Computed values

When FeNiB [Cm] is calculated with MACE-MPA-0 (machine-learned potential), the shear modulus (Hill average) is 113.5 GPa and the Young's modulus (Hill average) is 291.8 GPa.

When SnZnO3 [C2/m] (+1.6% biaxial strain in the (100) plane) is calculated with GGA-PBE, the longest distance from Zn to its first shell of neighbours is 2.066 Å and the strain normal to the (100) plane is -1.795 %.

When Zn2CdO3 [Cmc21] (-2% biaxial strain in the (001) plane) is calculated with HSE06@PBE, the calculated band gap is 1.73 eV.

When an atomically thin sheet of PtAsF is calculated with HSE06 hybrid DFT (remark: doubtful), the ionization energy is 6.83 eV.